DFT results

Q: What does r2SCAN meta-GGA give for an O vacancy with added 2 H near the interface of Si4O5N2 on Si(001) (0.6 Å into the Si from interface 2) (remark: one site in one model; a nearby site is lower; a lower state of another sort isn't counted; not checked against measurements)?
A: The binding energy (positive if bound) relative to 2 separate atoms of interstitial H 5.5 Å into the Si (Fermi level at the VBM of Si) is 1.77 eV, the binding energy (positive if bound) relative to 2 separate atoms of interstitial H 5.5 Å into the Si (Fermi level at mid-gap of Si) is 2.53 eV and the binding energy (positive if bound) relative to 2 separate atoms of interstitial H 5.5 Å into the Si (Fermi level at the CBM of Si) is 2.66 eV.

Task: estimate the r2SCAN+rVV10 result for the reaction Cu* + Cl* + pyridine(g) → Cu vacancy + CuCl(py)(g) (py = pyridine) at a top Cu atom (originally bonded to 3 Cl) on (110) CuCl surface (1.60 nm² cell) (remark: not checked against measurements; the whole slab distorted, so it may not be the real surface).
Answer: overall reaction energy per atom removed 0.75 eV

Q: What does r2SCAN+rVV10 give for SiMe3(NHSiMe3) adsorbed on Si(111), with one Cl on each top Si atom (coverage 0.87 per nm², intact)?
A: The net Bader charge of the adsorbate is 0.01 e and the vacuum level shift upon adsorption is 0.10 eV.

Q: What does r2SCAN+rVV10 give for the etch step (*C)2(*CH)CH + HF(g) + HF(g) → (*C)2(*CH)CF + HF(g) + H2(g) (HF replacing H, with a second HF as the proton's relay) on mono-H-terminated diamond(100)-(2×1) with one H per dimer atom (1.01 nm² cell) (remark: the saddle may be that of another motion; so low a frequency is only rough)?
A: The ν_imag(TS) (lower bound) is 163 1/cm.

Task: estimate the r2SCAN+rVV10 on rescaled rev-vdW-DF2 geometries result for one substitutional F in the first layer of Ni(100) in its ferromagnetic state (F relaxes off the site) (remark: the same calculation in rev-vdW-DF2 missed its lab check on pure metals).
Answer: substitutional defect formation energy E_f (F source: gaseous HF − ½ H2, Ni sink: ferromagnetic solid Ni) -0.61 eV and segregation energy E_seg with respect to the same type of site at a depth of 5.2 Å (negative if this site is favoured) -3.57 eV

Q: What does HISS give for interstitial F in CaF2 (Fm-3m) (net spin 1 μB at charge 0 and 0 μB at charge -1)?
A: The offset ΔQ of the potential energy curve minima for charge states 0 and -1 is 3.35 amu^½ Å and the max. atomic displacement, 0/-1 is 0.35 angstrom.

Task: estimate the r2SCAN meta-GGA result for an O atom (neighbours In at 2.09 Å (which has 5 O), In at 2.10 Å (5 O), In at 2.14 Å (6 O); 2.57 Å from the defect) at interstitial H (charge -1; as H on metal; nearest metals In at 1.8 Å, In at 2.2 Å, Ga at 3.0 Å, Zn at 3.6 Å and In at 3.7 Å) in amorphous phase of In-Ga-Zn-O with 3:2:1 cation stoichiometry (remark: such values missed their lab check; a learned potential made the glass; usually not the lowest form at this charge; includes a lasting rearrangement of the glass; the sign means little, as η is near 1).
Answer: ¹⁷O quadrupolar coupling constant C_Q 4.22 MHz and EFG tensor asymmetry 0.98

Task: estimate the LAK ΔSCF on r2SCAN geometries result for an In atom (with a share of the trapped electrons; neighbours O at 2.12, 2.18, 2.18, 2.30 and 2.45 Å; nearest metal Ga at 3.12 Å; 2.07 Å from the defect) at an O vacancy (charge 0; the missing O was bonded to 2 In and 1 Ga; nearest metals In at 1.9 Å, In at 2.1 Å, Ga at 2.1 Å, In at 3.4 Å and In at 3.5 Å) in In-Ga-O in the amorphous phase (In:Ga at. ratio 3:1) (remark: not checked against measurements; a learned potential made the glass; it may ionize in a larger cell).
Answer: ΔBE(In 3d) relative to the In mean in the defect-free film -0.29 eV

Task: estimate the r2SCAN ΔSCF on r2SCAN+rVV10 geometries result for a surface Ir atom (bonded to 9 Ir, and to Cl of the adsorbate; 1.2 Å below the adsorbate-free surface's top heavy atom; one of 2 alike) beside intact adsorbed MoCl5 on Ir(111) slab with a p(2×2) array of O adatoms in threefold fcc positions (¼ monolayer) (coverage 0.98 per nm²) (remark: its lab check passed, but had no case like this; may be in another magnetic state; at best metastable, as a reacted form is lower; a bond of the surface opens).
Answer: Ir 4f7/2 core-level binding energy relative to EF (calibrated against one experimental peak) 60.49 eV, Ir 4f7/2 relative binding energy (substrate line set to zero) -0.32 eV, initial-state component of the Ir 4f7/2 binding energy shift with respect to the substrate line -0.36 eV and core-hole screening contribution to the Ir 4f7/2 BE shift relative to the substrate signal 0.04 eV

Task: estimate the r2SCAN with semicore states result for a Ga atom (bonded to 4 O at 1.84 to 1.88 Å) in In-Ga-O in the amorphous phase (In:Ga at. ratio 1:2) (defect-free, quenched sample 6) (remark: such values missed their lab check; a learned potential made the glass).
Answer: ⁷¹Ga C_Q -20.0 MHz

Q: What does r2SCAN+rVV10 give for Ti_3 cluster on β-Si3N4(10-10) with 4.5 NH2 and 4.5 NH groups per nm² (lowest flat-lying form) (remark: may include a change of the surface itself; the flat form isn't level)?
A: The shortest intracluster Ti–Ti distance is 2.38 angstrom, the minimum distance to surface N atoms is 2.13 angstrom, the net atomic charge summed over the cluster, Bader method is 1.37 e, the net Hirshfeld spin moment of the cluster is 3.8 Bohr magnetons and the cluster adhesion energy referenced to the unrelaxed gas-phase cluster in its supported shape (positive means bound) is 4.25 eV.

Q: What does ωB97X-D3(BJ) give for the gas-phase insertion reaction of GeH2 with BBr3 giving BBr2GeH2Br?
A: The entropy change of the reaction at 298 K and 1 bar is -144.3 J/(mol K) and the ΔZPE_rxn is 14.5 kJ/mol.